Computed values

With r2SCAN, we obtain for substitutional F on the O site in amorphous In-Zn-O (In:Zn = 1:1) (O site with d(O–Zn) = 1.97 Å and d(O–In) = 2.17, 2.17, 2.22 Å in the defect-free cell, ε_F at CBM, μ = ½E(F2) and ½E(O2)) (remark: a learned potential made the glass; not checked against measurements; one site in one model) an E^f (q = +1) of -1.89 eV.